Calculated properties

| Crystal | System | Theory | Remark | Bader charge of the reacting Si atom at the transition state [e] | Bader charge of the reacting F atom at the transition state [e] |
|---|---|---|---|---|---|
| dehydroxylated α-quartz SiO2(0001) with siloxane bridges | etch step (*O)2SiF2 + HF(g) + H2O(g) → (*O)SiF3 + *OH + H2O(g) (HF breaking the Si-O back bond, with H2O as the proton's relay; once the site has reacted with 2 HF), 1.44 nm² cell | r2SCAN+rVV10 | charges from the smooth valence density | 3.29 | -0.82 |